{"formula": "polar orthorhombic (Pca21) HfO2 with La on 6.25% of the cation sites and compensating vacancies on 1.56% of the O sites", "case": "clamped to the polar phase's (001) plane at -2% biaxial strain, in its own lowest orientation, one quasi-random Hf30La2O63 cell", "xc": "r2SCAN meta-GGA", "remark": "not checked against measurements", "shortest pseudocubic lattice parameter [angstrom]": 4.956, "intermediate axis length of the pseudocubic unit cell [angstrom]": 5.175, "longest pseudocubic axis [angstrom]": 5.301}
{"formula": "alpha-quartz SiO2", "sg": "P3221", "case": "Ga on Si's site next to interstitial Cu, in its lowest form at each charge", "xc": "r2SCAN meta-GGA", "remark": "not checked against measurements", "trace of the relaxation volume tensor for q = +1, EF at the VBM [Å³]": 14.4, "relaxation volume in charge state +1 with the Fermi level at the conduction band minimum [Å³]": 29.3}
{"formula": "ordered Hf0.5Zr0.5O2", "sg": "Pc, no. 7", "case": "nitrogen-aluminum pair (N_O–Al_Hf), polar orthorhombic phase, Hf and Zr in alternate (001) planes, charge -1, spin 1/2, on the O site with 2 Hf and 1 Zr at a mean 2.11 Å, about C1 symmetry, nucleus: N with 1 Al at 1.97 Å, 1 Hf at 2.23 Å and 1 Zr at 2.25 Å, part of the defect and with the most spin", "xc": "r2SCAN on HSE06 geometries", "remark": "this charge is never the stable one", "¹⁴N quadrupole coupling constant e²qQ/h [MHz]": 5.62, "spin-up minus spin-down electron count in the atom's Voronoi cell [electrons]": 0.854}
{"formula": "amorphous indium gallium zinc oxide with an atomic ratio of In:Ga:Zn = 3:1:2", "case": "O atom (bonded to 2 In and 1 Ga; 2.62 Å from the defect) at an O vacancy holding two H (charge 0; as two H on metals; the missing O was bonded to 4 In; nearest metals In at 2.1 Å, In at 2.2 Å, In at 2.5 Å, In at 2.5 Å and Ga at 3.6 Å)", "xc": "HSE06 on r2SCAN geometries", "remark": "such values missed their lab check; a learned potential made the glass", "C_Q(¹⁷O) [MHz]": 5.34}
{"formula": "diamond cubic Si", "sg": "Fd-3m, no. 227", "case": "sulfur-platinum pair (S_Si–Pt_Si), spin magnetic moments of 0 and 1 μB in charge states +2 and +1, respectively", "xc": "HISS", "remark": "this method missed its lab check", "E(2+/+) - E_VBM [eV]": 0.40, "E_CBM - E(2+/+) [eV]": 1.02}
{"formula": "Ti", "sg": "P6_3/mmc, no. 194", "case": "Pd_i diffusion", "xc": "RPBE on r2SCAN geometries", "remark": "the same calculation in r2SCAN missed its lab check; a lower path may be missing", "maximum saddle-point energy along the path, referenced to the guest atom on a substitutional site [eV]": 2.49}
{"formula": "Si2N2O", "sg": "Cmc21", "case": "vanadium (V, which isn't a vacancy) on Si's site, charge -2, spin 3/2, about C1 symmetry, nucleus: Si with 1 O at 1.63 Å and 3 N at 1.63 to 1.75 Å, 3.06 Å from the atom with the most spin", "xc": "r2SCAN on HSE06 geometries", "spin-up minus spin-down electron count in the atom's Voronoi cell [electrons]": 0.017}
{"formula": "amorphous indium gallium zinc oxide with an atomic ratio of In:Ga:Zn = 2:1:3", "case": "O atom (neighbours In at 2.15 Å (which has 6 O), In at 2.18 Å (6 O), In at 2.22 Å (6 O), In at 2.28 Å (5 O)), quenched, defect-free, sample ID 3, 1 eV broadening applied, energy calibrant: measured ZnO peak", "xc": "LAK with a full core hole on r2SCAN geometries", "remark": "such values missed their lab check; a learned potential made the glass", "oxygen K-edge absorption peak energy (5th of 5 peaks) [eV]": 544.4}
{"formula": "gas-phase dissociative electron attachment e⁻ + CrCp(CO)(NO) → CrCp(CO) + NO⁻", "xc": "ωB97M-V//ωB97X-D3(BJ)", "remark": "not checked against measurements; spin-contaminated", "thermochemical onset at 0 K [eV]": 1.65}
{"formula": "CH3C(O)O* → CH2C(O)O* + H* on Pt(111)", "xc": "harmonic transition-state theory on optB88-vdW//rev-vdW-DF2", "remark": "the same calculation in rev-vdW-DF2 missed its lab check on barriers", "log10(kf/s⁻¹) at 200 °C": -3.1, "log10(kf/s⁻¹) at 300 °C": -0.5, "log10(kf/s⁻¹) at 400 °C": 1.4, "log10 of the reverse rate coefficient in s⁻¹ per surface site at 300 °C, for unit coverages of the reacting species": 5.6}
{"formula": "IrSi", "sg": "Pnma, no. 62", "case": "vacancy-mediated migration of potassium, at a Si lattice site with a paired Si vacancy, cell axes ordered b < a < c", "xc": "optB86b-vdW on r2SCAN geometries", "remark": "not checked against measurements; the whole cell distorts, so it may depend on the cell's size; an upper bound; activation energies built on it missed their lab check", "Em along [010] [eV]": 2.61, "upper-bound activation energy for migration in three dimensions [eV]": 3.23, "energy of the highest solute–vacancy exchange transition state above the lowest-energy solute–vacancy pair [eV]": 1.24}
{"formula": "O3 adsorbed on bare GaSb(110)", "case": "coverage 0.63 per nm², intact", "xc": "r2SCAN+rVV10", "remark": "this method missed its lab check; at best metastable, as a reacted form is lower in r2SCAN+rVV10; a bond of the surface opens", "adsorption energy E_ads (negative = exothermic) [eV]": -2.59}